gas-phase protolysis Pt(CH3)(cod)(OH) + H2O → Pt(cod)(OH)2 + CH4, cod: 1,5-cyclooctadiene; ωB97X-D3(BJ); Pt-O distance (new bond, first product) 1.97 Å; first-product Mayer bond order for the newly created Pt–O bond 0.82; Pt Hirshfeld charge (first product) 0.50 e; H–C internuclear separation for the new bond in the second-listed product 1.10 Å; MBO(H–C) for the new bond in the second product 1.00
the transition state of the gas-phase ligand exchange Pt(acac)2 + SiCl4 → Pt(acac)Cl + SiCl3OC(CH3)(CHC(CH3)(O)), singlet path, step 1 of 2; acac: acetylacetonate; ωB97X-D3(BJ); scissile Pt–O bond distance 2.02 Å; Mayer bond order for the platinum–oxygen bond that undergoes cleavage in the reaction 0.60; scissile Si–Cl bond distance 2.11 Å; Mayer bond order for the silicon–chlorine bond that undergoes cleavage in the reaction 0.97; d(Pt–Cl) for the bond formed by the reaction 2.71 Å; Mayer bond index of the Pt-Cl bond that the reaction creates 0.27
transition state of the gas-phase ligand exchange Pt(acac)2 + SiH(CH3)3 → PtH(acac) + Si(CH3)3(OC(CH3)(CHC(CH3)(O))), singlet path, step 2 of 2; acac: acetylacetonate; ωB97X-D3(BJ); scissile Pt–O bond distance 2.02 Å; Mayer bond order for the platinum–oxygen bond that undergoes cleavage in the reaction 0.49; scissile Si–H bond distance 2.95 Å; Mayer bond order for the silicon–hydrogen bond that undergoes cleavage in the reaction 0.02; d(Pt–H) for the bond formed by the reaction 1.53 Å; Mayer bond index of the Pt-H bond that the reaction creates 0.94